Calculated properties

- rhombohedral VSrF6 [R-3m], AFM, alternating (10-10) planes: optB88-vdW (remark: doubtful: it includes the strain energy of another functional's geometry) energy difference E − EFM (reference initialized as FM) -0.85 meV per V atom
- monoclinic VIn2F6 [C2/m], spin-paired calculation: PBEsol energy difference E − EFM (reference initialized as FM) 292.4 meV per V atom
- cubic VCdF6 [Fm-3m], AFM, alternating (001) planes: LDA+U (remark: doubtful: it includes the strain energy of another functional's geometry) energy difference E − EFM (reference initialized as FM) -736.2 meV per V atom
- tetragonal HfVS4 [I-4], AFM, alternating (110) planes: r2SCAN (remark: doubtful: it includes the strain energy of another functional's geometry) energy difference E − EFM (reference initialized as FM) 11.07 meV per V atom
- trigonal SnVHfS6 [P3m1], spin-paired calculation: r2SCAN+D3(BJ) (remark: doubtful: it includes the strain energy of another functional's geometry) energy difference E − EFM (reference initialized as FM) 304.1 meV per V atom
- tetragonal Pt2VTa5 [P-4m2], spin-paired calculation: TM (remark: doubtful: it includes the strain energy of another functional's geometry) energy difference E − EFM (reference initialized as FM) 15.64 meV per V atom
- tetragonal Ag8V [I4/mmm], AFM, alternating (001) planes: r2SCAN (remark: doubtful: it includes the strain energy of another functional's geometry) energy difference E − EFM (reference initialized as FM) 40.65 meV per V atom
- monoclinic VTeS [P2/m], AFM, alternating (010) planes: HISS (remark: doubtful: it includes the strain energy of another functional's geometry) energy difference E − EFM (reference initialized as FM) 40.45 meV per V atom
- monoclinic VZrSi2O7 [C2], spin-paired calculation: mBEEF (remark: doubtful: it includes the strain energy of another functional's geometry) energy difference E − EFM (reference initialized as FM) 2325 meV per V atom
- PbVS3 [Cmc21], spins alternating (001) planes: LC-ωPBE (remark: doubtful: it includes the strain energy of another functional's geometry) energy difference E − EFM (reference initialized as FM) 6.96 meV per V atom
- monoclinic VZrHfTe6 [Cm], AFM, alternating (110) planes: rVV10 (remark: doubtful) energy difference E − EFM (reference initialized as FM) 16.85 meV per V atom
- monoclinic VHfSe3Te [Pm], spin-paired calculation: LDA (remark: doubtful: it includes the strain energy of another functional's geometry) energy difference E − EFM (reference initialized as FM) -16.90 meV per V atom
- trigonal V2WS2Se4 [P3m1], AFM, alternating (11-20) planes: SCAN+rVV10 (remark: doubtful: it includes the strain energy of another functional's geometry) energy difference E − EFM (reference initialized as FM) 104.4 meV per V atom
- monoclinic V2Sc2O7 [C2/m], spin-paired calculation: SCAN (remark: doubtful: it includes the strain energy of another functional's geometry) energy difference E − EFM (reference initialized as FM) 437.7 meV per V atom
- rhombohedral Pt2VS6 [R-3], AFM, alternating (0001) planes: HSE06 (remark: doubtful: it includes the strain energy of another functional's geometry) energy difference E − EFM (reference initialized as FM) -9.04 meV per V atom
- monoclinic VZr2HfN4 [C2], AFM, alternating (110) planes: r2SCAN+rVV10 (remark: doubtful: it includes the strain energy of another functional's geometry) energy difference E − EFM (reference initialized as FM) -36.72 meV per V atom
- monoclinic VBr3 (vanadium(III) bromide) [C2/m], AFM, alternating (100) planes: rVV10 (remark: doubtful: the cells may differ in a second way, such as a distortion that only some of them made, so their differences needn't come from the stated change) energy difference E − EFM (reference initialized as FM) 20.42 meV per V atom
- trigonal PtVS3Se [P3m1], spin-paired calculation: r2SCAN (remark: doubtful: it includes the strain energy of another functional's geometry) energy difference E − EFM (reference initialized as FM) 255.7 meV per V atom
- trigonal VZnInF6 [P312], spin-paired calculation: PBEsol energy difference E − EFM (reference initialized as FM) 930.7 meV per V atom
- rhombohedral ZrV2MgO6 [R3], spin-paired calculation: WC energy difference E − EFM (reference initialized as FM) 303.8 meV per V atom
- trigonal VNbS2Se2 [P-3m1], spin-paired calculation: PBEsol (remark: doubtful: it includes the strain energy of another functional's geometry) energy difference E − EFM (reference initialized as FM) 9.33 meV per V atom
- monoclinic VPbO3 [P21/m], AFM, alternating (010) planes: PBEsol+SOC (remark: doubtful: it includes the strain energy of another functional's geometry) energy difference E − EFM (reference initialized as FM) 19.48 meV per V atom
- monoclinic Pd7V3 [C2/m], spin-paired calculation: LDA (remark: doubtful: it includes the strain energy of another functional's geometry) energy difference E − EFM (reference initialized as FM) -85.68 meV per V atom
- V3S2Te4 [P3m1], no spin: r2SCAN+rVV10 (remark: doubtful: it includes the strain energy of another functional's geometry) energy difference E − EFM (reference initialized as FM) 155.4 meV per V atom